Task: estimate the r2SCAN meta-GGA result for Mg4S5O3 [R3].
Answer: total (electronic + ionic) dielectric constant 10.9

Q: What does r2SCAN meta-GGA give for RbCN [Pmmn]?
A: The total (electronic + ionic) dielectric constant is 4.5.

When unstrained C (diamond, Fd-3m) is measured, the static permittivity is 5.8.
Q: What does DFT (PBEsol) give for C [Fd-3m] (+2.4% axial strain in the [111] direction)?
A: The total (electronic + ionic) dielectric constant is 5.8.

Q: What does r2SCAN meta-GGA give for SrLa2PbO6 [R-3] (constrained to the SrLa2SnO6 lattice)?
A: The total (electronic + ionic) dielectric constant is 24.4.

Task: estimate the r2SCAN meta-GGA result for Ba2GaNbO6 [Fm-3m] (+1.5% biaxial strain parallel to (111)).
Answer: total (electronic + ionic) dielectric constant 42.4

Q: What does r2SCAN meta-GGA give for SrCaPd2O6 [Amm2] (remark: doubtful)?
A: The total (electronic + ionic) dielectric constant is 15.2.

Task: estimate the DFT (PBEsol) result for Ga2Te3 [I41md] (remark: doubtful).
Answer: total (electronic + ionic) dielectric constant 10.9

Task: estimate the DFT (PBEsol) result for Fr2TiCl6 [Fm-3m].
Answer: total (electronic + ionic) dielectric constant 6.7